perovskite GdScO3 by PBEsol → maximum first-shell bond length around gadolinium 2.850 angstrom